r²SCAN+rVV10 gives Pt(001) on an YTaO4(010) substrate a spacing of 2.04 Å.

r²SCAN+rVV10 predicts that CaZnF4(101) covered by Pr2O2Se(01-11) has a work of separation of 1.00 J/m², a shortest distance across of 1.89 Å and an interface dipole of -0.37 eV.

r²SCAN+rVV10 gives Sb2Te3(0001) covered by monoclinic MoO2(10-1) a shortest distance across of 3.13 Å and an interface dipole of 0.15 eV.

a dielectric-dependent hybrid + SOC predicts that the β-Al1.25In0.25Ga0.5O3/β-Ga2O3 heterojunction grown on β-Al0.25Ga1.75O3(010) (remark: this method failed a lab check: barrier for holes) has a hole barrier from the first layer into the second of -0.112 eV.